DFT results

BaNi4O8 (R-3m); HSE12s; largest spin moment on one atom: 1.703 μB
SbVO4 (P21/c), (001) face, slab thickness = 10.3 Å; HSE06 (remark: not the ground state); largest spin moment on one atom: 1.507 μB